DFT results

## CdAl2Te4 [P-42m, #111]
PBEsol results
effective mass of electrons: 0.25 m₀